Computed values

1. Sn₂GeSiO₈ [Cmm2]: PBE volume 10.9 Å³ per atom
2. YSc₂InN₄ [I4/mmm]: HSE06 calculated smallest direct gap 1.748 eV
3. InGa2AlSb2As2 [Cm], at 0.5 GPa: PBE longest distance from Sb to its first shell of neighbours 2.821 Å, change in volume -0.982 %
4. chalcopyrite ZnGeAs₂, -1% isotropic strain within the (110) plane: PBEsol strain normal to the (110) plane 0.643 %
5. In₂PAs [P3m1], +3% isotropic strain within the (0001) plane: r²SCAN strain normal to the (0001) plane -1.671 %
6. HgSiCS [P3m1]: GW (G0W0@PBE) (remark: doubtful: the step to a band edge, which was taken from another method's bands, may not hold here) calculated band gap 0.75 eV
7. WSSe [P-6m2], +2.4% isotropic strain within the (0001) plane: GFN1-xTB (tight binding) volume 18.6 Å³ per atom
8. In₄P₃Cl₃ [P-1], biaxially strained by +2% in the (001) plane, cell otherwise fixed: PBE+D3(BJ) mean distance to the nearest neighbour 2.560 Å, shortest distance from Cl to its first shell of neighbours 2.634 Å, longest distance from Cl to its first shell of neighbours 2.919 Å
9. PtTe [P4₂/mmc]: MACE-MPA-0 (machine-learned potential) lowest optical phonon at the zone centre (negative if imaginary) 76.36 cm⁻¹
10. ScGaN₂ [C2/m]: PBE density 5.511 g/cm³, mean distance to the nearest neighbour 2.155 Å, lattice constant a 10.33 Å, lattice constant b 3.120 Å, lattice constant c 5.400 Å, β of the conventional cell 98.90 °
11. InBN2 [P3m1]: PBEsol (remark: doubtful) mean electronic relative permittivity 8.082, long-wavelength refractive index (mean over directions) 2.843
12. La₂NiTi₃O₁₀ [I-4m2], -1.5% isotropic strain within the (110) plane: PBEsol volume 11.3 Å³ per atom
13. SnSi7 [R3m]: PET-OMat-S (machine-learned potential) energy of formation 0.09 eV per atom
14. CrMoN₂ [Pmm2]: LDA (VWN) density of states within about 0.2 eV of the Fermi level 0.610 states/eV per atom, mean Fermi velocity 3.594 10⁵ m/s
15. Ta5MoN6 [P-6m2], +2.4% biaxial strain in the (0001) plane: vdW-DF-C09 density of states within about 0.4 eV of the Fermi level 0.164 states/eV per atom, energy relative to the unstrained cell 28.92 meV/atom, mean in-plane stress, positive in tension 17.54 GPa
16. YLuAl₂O₆ [I-42m], under 10 GPa: PBE lattice constant a 5.129 Å, lattice constant c 7.355 Å, density 7.104 g/cm³, mean distance to the nearest neighbour 1.941 Å, shortest distance from Al to its first shell of neighbours 1.839 Å, longest distance from Al to its first shell of neighbours 1.870 Å
17. Mg₄ZrSnO₈ [P2/m], +1.5% isotropic strain within the (001) plane: PBEsol calculated smallest direct gap 3.335 eV
18. MgFe₆Ge₆ [P6/mmm]: PBE net moment 0.00 μB per atom
19. BaSrHf2O6 [Amm2], -1% biaxial strain in the (001) plane: LDA volume 13.5 Å³ per atom
20. NaGaSe₂ [P-6m2], keeping the InGaSe₂ lattice: LDA density of states within about 0.2 eV of the Fermi level 0.577 states/eV per atom
21. In₅N₄As [Imm2]: PBE energy of formation 0.15 eV per atom
22. ilmenite-type LiNbO₃ [R-3]: revPBE hole mass (harmonic mean over directions) 2.005 m_e
23. CoNi3Si8 [P4/mmm]: PBE lattice constant a 3.837 Å, lattice constant c 10.75 Å, density 4.822 g/cm³, mean distance to the nearest neighbour 2.328 Å
24. alpha-Ti, biaxially strained by +2.4% in the (0001) plane, cell otherwise fixed: MEAM (force field) energy relative to the unstrained cell 14.79 meV/atom, mean in-plane stress, positive in tension 5.290 GPa
25. HfGeO₄ [Cmmm]: PBE energy of formation -2.46 eV per atom
26. face-centered cubic Co: r²SCAN bulk modulus 210 GPa [measured: bulk modulus 187 GPa (fcc)]
27. InAlN2 [Pna21], +2% uniaxial strain along [010], other dimensions held: LDA mean electron mass 0.20 electron masses
28. InGa₅N₆ [Cm]: MACE-MPA-0 (machine-learned potential) volume 12.3 Å³ per atom
29. Ag₃Pd₃Sn₂ [Pm]: LDA volume 16.3 Å³ per atom
30. Mo₅S₄Se₆ [P-3m1]: rev-vdW-DF2 density 6.212 g/cm³, mean distance to the nearest neighbour 2.496 Å, lattice constant a 3.243 Å, lattice constant c 31.76 Å, mean distance from the Mo site to its 6 nearest neighbours 2.507 Å
31. Mg2SSe [P4/mmm], +1.5% uniaxial strain along [110]: PBEsol hole mass (harmonic mean over directions) 0.396 m_e, energy relative to the unstrained cell 1.499 meV/atom, uniaxial stress, positive in tension 1.691 GPa
32. CuNbO3 [R-3c], -1% biaxial strain in the (0001) plane: PBE (remark: doubtful) strain normal to the (0001) plane 1.098 %